Formula; Space group; Case; Theory; Remark; Result
ZnInGaO4; R3m; manganese interstitial (Mn_i); DFT-HSE06; "the guest may have taken a host atom's site; this charge state isn't settled"; nearest-neighbor Mn-O distance (charge state +4) 1.77 angstrom
rutile GeO2; P42/mnm; interstitial Mn; DFT-r2SCAN; this charge state isn't settled; nearest-neighbor Mn-O distance (charge state +2) 1.90 angstrom
t-HfO2; -; manganese on the hafnium site (MnHf); DD-RSH-CAM; this charge state isn't settled; "nearest-neighbor Mn-O distance (charge state -2) 2.13 angstrom; Mn displacement from the ideal lattice site, charge state -2 0.03 angstrom; nearest-neighbor Mn-O distance (charge state -4) 2.10 angstrom; Mn displacement from the ideal lattice site, charge state -4 0.05 angstrom"
hafnon (HfSiO4); -; manganese on the silicon site (MnSi); DFT-HSE06; -; "nearest-neighbor Mn-O distance (charge state +2) 1.61 angstrom; Mn displacement from the ideal lattice site, charge state +2 0.00 angstrom; nearest-neighbor Mn-O distance (charge state +1) 1.66 angstrom; Mn displacement from the ideal lattice site, charge state +1 0.00 angstrom; nearest-neighbor Mn-O distance (charge state 0) 1.73 angstrom; Mn displacement from the ideal lattice site, charge state 0 0.00 angstrom"
HfZrO4; P-1; manganese on the zirconium site (MnZr), alloy with ordered site occupancies; DD-RSH-CAM; this charge state isn't settled; "nearest-neighbor Mn-O distance (charge state +3) 1.76 angstrom; Mn displacement from the ideal lattice site, charge state +3 0.59 angstrom; nearest-neighbor Mn-O distance (charge state +1) 1.84 angstrom; Mn displacement from the ideal lattice site, charge state +1 0.40 angstrom; nearest-neighbor Mn-O distance (charge state 0) 1.84 angstrom; Mn displacement from the ideal lattice site, charge state 0 0.29 angstrom"